First-principles data

At the DFT (PBEsol) level, LiMgTi4V2N8 [C222] shows a shear modulus of 195 GPa and a Young's modulus of 472 GPa.

According to r2SCAN meta-GGA, tetragonal Co9Al [P4/m] has a largest atomic moment of 2.08 μB, a magnetisation of 1.74 T, a size of the spin polarisation at Fermi level of 67 % and a lead of parallel spins over the best other order of 156 meV per magnetic atom.

At the rev-vdW-DF2 level, trigonal Bi2Ge2Te5 shows a magnetic moment of 0.0 μB/atom.

At the DFT (PBEsol) level, Lu2FeCoC2 [P42/mcm] shows a shear modulus of 77 GPa and a Young's modulus of 197 GPa.

At the r2SCAN meta-GGA level, MgAlGeN3 [P61] shows a formation energy of -1.0 eV/atom.

According to r2SCAN+rVV10, triclinic YNbPd2Se5 [P1] has a formation energy of -1.0 eV/atom.

According to r2SCAN meta-GGA, orthorhombic V3W5Cu2 [Pbcm] (remark: the magnetic order is undecided) has a magnetic moment of 0.0 μB/atom.

According to r2SCAN meta-GGA, ZrMnAs2 [P-3m1] has a theoretical band gap of 0.0 eV.

According to r2SCAN+U, hexagonal Zn4FeScO7 [P6_3/mmc] has a magnetic moment of 0.0 μB/atom.

According to r2SCAN+rVV10, monoclinic PdTe5 [P2/m] has a formation energy of -0.1 eV/atom.

According to r2SCAN meta-GGA, hexagonal Nb4Cu3 [P6/mmm] has a formation energy of 0.0 eV/atom.

According to HSE06 hybrid DFT, orthorhombic VO [Cmcm] has a theoretical band gap of 3.3 eV.

At the r2SCAN meta-GGA level, tetragonal CoGeS3 [I4_1/amd] shows a bulk modulus of 22 GPa.

According to r2SCAN meta-GGA, orthorhombic WCuSi [Cmcm] has a volume of 13 Å³/atom.

According to r2SCAN meta-GGA, the (321) surface of V4MnFe3 [Im-3m] has a surface energy of 2.6 J/m2.

At the r2SCAN+rVV10 level, tetragonal MgGe2Bi2 [I4/mmm] shows a volume of 26 Å³/atom.

At the a learned potential, on a structure that the potential relaxed and DFT didn't level, trigonal KSnS [P-3m1] shows a volume by a learned potential, on a structure that it relaxed and DFT didn't of 34.30 Å³ per atom, a formation energy by a learned potential, on a structure that it relaxed and DFT didn't of -0.779 eV per atom and an energy above rivals by a learned potential, on a structure that it relaxed and DFT didn't of 159 meV per atom.

At the r2SCAN+rVV10 level, hexagonal Ti2Nb7WSe16 [P-6m2] (remark: the magnetic order is undecided) shows a magnetic moment of 0.1 μB/atom.

According to r2SCAN+rVV10, Cs2NaEuF6 [Fm-3m] (remark: the magnetic order is undecided) has a largest atomic moment of 5.88 μB, a magnetisation of 0.38 T and a lead of parallel spins over the best other order of 0.0 meV per magnetic atom.

According to r2SCAN meta-GGA, rhombohedral ordered Sc0.75Ga0.25N [R3m] has a density of 4.66 g/cm³, an energy above competing phases of 134 meV/atom and a cohesive energy of 5.92 eV/atom.

According to r2SCAN meta-GGA, cubic Fe4Rh3Ir9 [Pm-3n] has a bulk modulus of 291 GPa.

According to r2SCAN+U, monoclinic Cu2Mg3O5 [C2/m] has a density of 4.83 g/cm³ and an energy above competing phases of 30 meV/atom.

At the r2SCAN+rVV10 level, hexagonal YAgTa2Te6 [P6_3/mcm] shows a density of 7.72 g/cm³, an energy above competing phases of 285 meV/atom, a cohesive energy of 4.33 eV/atom and a states at Fermi level of 0.47 per eV per atom.

According to r2SCAN meta-GGA, a (211) slab of tetragonal Al2SiSe [I-42d] has a surface energy of 0.8 J/m2.